Computed values

Calculations on a thin (001)-oriented layer of RuSiTi (approximately 7 Å thick, indexed in the ordered unit cell, with Pt on the outermost Si sites) with DFT-LDA yield a mean density of states in a window of roughly ±0.2 eV centred on E$_F$ of 0.699 states/eV per atom.
Calculations on the CoPtSi$_4$ (11$\bar{2}$0) surface in R$\bar{3}$m (thickness t = 5.9 Å) with r2SCAN meta-GGA yield a mean density of states in a window of roughly ±0.2 eV centred on E$_F$ of 0.422 states/eV per atom.
Calculations on the C$_4$HfNbTa$_2$ (010) surface in C2/m (thickness t = 4.8 Å) with r2SCAN meta-GGA yield a mean density of states in a window of roughly ±0.2 eV centred on E$_F$ of 0.455 states/eV per atom.
Calculations on the AsGa$_3$Sb$_2$ (11$\bar{2}$0) surface in P3m1 (thickness t = 6.3 Å) with DFT (PBEsol) (remark: doubtful) yield a mean density of states in a window of roughly ±0.2 eV centred on E$_F$ of 0.068 states/eV per atom.
With DFT (PBE), we obtain for a thin (001)-oriented layer of BFe (thickness ≈ 7 Å, Ga substituted for the outermost B) a mean density of states in a window of roughly ±0.2 eV centred on E$_F$ of 0.615 states/eV per atom, a spin polarisation near the Fermi level of -27.42 % and a largest atomic spin magnetic moment of 2.162 Bohr magnetons.
Calculations on the Al$_3$Cu (111) surface in Pm$\bar{3}$m (thickness t = 4.5 Å) with DFT (PBEsol) (remark: doubtful) yield a mean density of states in a window of roughly ±0.2 eV centred on E$_F$ of 0.680 states/eV per atom.
With r2SCAN meta-GGA, we obtain for B2 CoAl in Pm-3m a mean density of states in a window of roughly ±0.2 eV centred on E$_F$ of 0.357 states/eV per atom and a Fermi velocity averaged over the Fermi surface of 3.236 10⁵ m/s.
Calculations on the (110) surface of CoNi3B2 in Fmm2 (7.2 Å film) with DFT (PBEsol) yield a mean density of states in a window of roughly ±0.2 eV centred on E$_F$ of 0.888 states/eV per atom, a spin polarisation near the Fermi level of -30.76 % and a largest atomic spin magnetic moment of 0.976 Bohr magnetons.
With DFT (PBE), we obtain for the B$_2$FeNi (100) surface in Pmn2$_1$ (thickness t = 9.2 Å) (remark: doubtful) a mean density of states in a window of roughly ±0.2 eV centred on E$_F$ of 0.536 states/eV per atom.
With DFT-LDA, we obtain for the (110) surface of TiTaRuCo in P4mm (8.6 Å film) a mean density of states in a window of roughly ±0.2 eV centred on E$_F$ of 0.945 states/eV per atom, a spin polarisation near the Fermi level of 10.19 % and a largest atomic spin magnetic moment of 0.592 Bohr magnetons.
With SCAN, we obtain for BGaSb$_2$ in P3m1 a mean density of states in a window of roughly ±0.2 eV centred on E$_F$ of 0.076 states/eV per atom.
With PW91, we obtain for a sheet of WTe2 in Pmn21 (2 layers) a mean density of states in a window of roughly ±0.2 eV centred on E$_F$ of 0.186 states/eV per atom.
With DFT (PBEsol), we obtain for FeMnTiV in P4mm (remark: doubtful) a mean density of states in a window of roughly ±0.2 eV centred on E$_F$ of 0.316 states/eV per atom.
With DFT (PBE), we obtain for a freestanding sheet of FeSe in P4/nmm (1-layer) (remark: doubtful) a mean density of states in a window of roughly ±0.2 eV centred on E$_F$ of 0.729 states/eV per atom.
With optB88-vdW, we obtain for the N$_5$Ti$_4$Zr (001) surface in Immm (thickness t = 7.6 Å) a mean density of states in a window of roughly ±0.2 eV centred on E$_F$ of 0.566 states/eV per atom.
With DFT (PBEsol), we obtain for the (010) surface of orthorhombic PtSi in Pnma (5.4 Å film) a mean density of states in a window of roughly ±0.2 eV centred on E$_F$ of 0.410 states/eV per atom.
With r2SCAN meta-GGA, we obtain for the PtRu$_3$ (100) surface in Imm2 (thickness t = 8.1 Å) a mean density of states in a window of roughly ±0.2 eV centred on E$_F$ of 1.377 states/eV per atom.
With DFT (PBEsol), we obtain for a thin (101)-oriented layer of AgO (~8 Å thick) a mean density of states in a window of roughly ±0.2 eV centred on E$_F$ of 0.579 states/eV per atom.
Calculations on Cs2Rb in Fmmm with DFT (PBE) (remark: doubtful) yield a mean density of states in a window of roughly ±0.2 eV centred on E$_F$ of 1.074 states/eV per atom.
Calculations on the CuInNi (11$\bar{2}$0) surface in P3m1 (thickness t = 4.2 Å) with DFT (PBE) yield a mean density of states in a window of roughly ±0.2 eV centred on E$_F$ of 0.691 states/eV per atom.
Calculations on the Al$_2$CoPt (110) surface in P4/mmm (thickness t = 4.2 Å) with DFT (PBE) yield a mean density of states in a window of roughly ±0.2 eV centred on E$_F$ of 0.756 states/eV per atom, a spin polarisation near the Fermi level of -22.82 % and a largest atomic spin magnetic moment of 0.677 Bohr magnetons.
Calculations on the (100) surface of TiNbGe2 in Cmmm (5.4 Å film) with DFT (PBEsol) yield a mean density of states in a window of roughly ±0.2 eV centred on E$_F$ of 1.053 states/eV per atom.
With r2SCAN+SOC, we obtain for Heusler AlRu$_2$Ti a mean density of states in a window of roughly ±0.2 eV centred on E$_F$ of 0.836 states/eV per atom and a Fermi velocity averaged over the Fermi surface of 3.390 10⁵ m/s.
With RPBE, we obtain for a thin (111)-oriented layer of GaNi$_3$ (thickness ≈ 8 Å, Si substituted for the outermost Ga) a mean density of states in a window of roughly ±0.2 eV centred on E$_F$ of 0.997 states/eV per atom, a spin polarisation near the Fermi level of -41.80 % and a largest atomic spin magnetic moment of 0.235 Bohr magnetons.
With DFT (PBEsol), we obtain for the (10-10) surface of ZrTi2N3 in P-3m1 (5.3 Å film) (remark: doubtful: the average over energy may be far from the value at the Fermi level itself, and can even change the other way) a mean density of states in a window of roughly ±0.2 eV centred on E$_F$ of 0.568 states/eV per atom.
With DFT (PBEsol), we obtain for the (10-10) surface of RuAl2 in P-3m1 (19.8 Å film) a mean density of states in a window of roughly ±0.2 eV centred on E$_F$ of 0.600 states/eV per atom.
Calculations on the (110) surface of MnNiO2 in P4/mmm (4.4 Å film) with DFT (PBE) (remark: not the ground state; doubtful) yield a mean density of states in a window of roughly ±0.2 eV centred on E$_F$ of 0.439 states/eV per atom and a spin polarisation near the Fermi level of -36.04 %.
Calculations on the Cu (311) surface (thickness t = 10.7 Å) with r2SCAN meta-GGA yield a mean density of states in a window of roughly ±0.2 eV centred on E$_F$ of 0.279 states/eV per atom.
Calculations on NbP in P$\bar{6}$m2 with DFT-LDA (remark: doubtful) yield a mean density of states in a window of roughly ±0.2 eV centred on E$_F$ of 0.274 states/eV per atom.
With DFT (PBE), we obtain for the (11-20) surface of TaGe2Sb in R3m (7.3 Å film) a mean density of states in a window of roughly ±0.2 eV centred on E$_F$ of 0.439 states/eV per atom.
Calculations on the B2 CoTi (110) surface in Pm$\bar{3}$m (thickness t = 16.9 Å) with r2SCAN meta-GGA (remark: doubtful) yield a mean density of states in a window of roughly ±0.2 eV centred on E$_F$ of 0.578 states/eV per atom, a spin polarisation near the Fermi level of 43.74 % and a largest atomic spin magnetic moment of 1.405 Bohr magnetons.
Calculations on MoS$_2$Se$_2$Sn in Cm with PBE+D3(BJ) yield a mean density of states in a window of roughly ±0.2 eV centred on E$_F$ of 0.358 states/eV per atom.